Simulation summary

* oxygen vacancy in amorphous In–Ga–Sn–O (In:Ga:Sn = 4:1:1), EF = E_CBM, μ = ½E(O₂): DD-PBE0 (remark: a learned potential made the glass; not checked against measurements) σ of the defect formation energy E^f over all sampled sites for q = +2 0.76 eV
* amorphous indium-gallium oxide (1:1 In:Ga), O atom (bonded to 3 In; 3.30 Å from the defect) at an O vacancy (charge +2; the missing O was bonded to 2 In and 1 Ga; nearest metals In at 2.3 Å, In at 2.4 Å, Ga at 3.3 Å, In at 3.4 Å and In at 3.6 Å): DFT (r2SCAN) (remark: such values missed their lab check; a learned potential made the glass) ¹⁷O quadrupole coupling constant (C_Q) 5.70 MHz, EFG tensor asymmetry 0.58